{"formula": "CuAlSn2O6", "sg": "Pc", "xc": "r2SCAN+rVV10", "largest atomic moment [μB]": 0.07, "magnetisation [T]": 0.01, "size of the spin polarisation at Fermi level [%]": 60}
{"formula": "ScRe2CoB3", "sg": "Cmcm", "xc": "r2SCAN", "largest atomic moment [μB]": 1.00, "magnetisation [T]": 0.18, "size of the spin polarisation at Fermi level [%]": 4, "lead of parallel spins over the best other order [meV per magnetic atom]": 17.4}
{"formula": "NbMoMn3P5", "sg": "Pnma", "xc": "r2SCAN+rVV10", "largest atomic moment [μB]": 3.15, "magnetisation [T]": 0.00, "size of the spin polarisation at Fermi level [%]": 0.00, "lead of parallel spins over the best other order [meV per magnetic atom]": -28}
{"formula": "FeSc4Br4F", "sg": "P4_2/nnm", "xc": "r2SCAN+U", "largest atomic moment [μB]": 2.40, "magnetisation [T]": 0.00, "lead of parallel spins over the best other order [meV per magnetic atom]": -12.2}